[rev-vdW-DF2] MoOI adspecies on the Si termination of Mo3Si(110): Mo-O bond length within the adsorbate = 2.02 Å
[rev-vdW-DF2] MoOI3* on the Si-terminated hexagonal MoSi2(10-11) surface (remark: the surface itself rearranges): Mo-O bond length within the adsorbate = 2.03 Å
[rev-vdW-DF2] adsorbed MoO(CH3)Cl3 on Mo(111) (remark: some starts fell apart, so it may be short-lived): Mo-O bond length within the adsorbate = 2.00 Å